ensemble Monte Carlo (on r2SCAN's valleys corrected by HSE06) run on anti-K2NiF4-type Bi2Ca4O (remark: with imaginary phonons left out) finished: relative decrease in electron velocity between the peak-velocity field and twice that field = 32 %, maximum electron drift velocity = 1.28 10⁷ cm/s, electric field to reach 90% of the maximum electron drift velocity = 57 kV/cm, μ_e along the field (Monte Carlo) = 230 cm2/V·s, electric field at peak electron drift velocity = 74 kV/cm, electron ⟨E⟩ at 300 kV/cm = 0.741 eV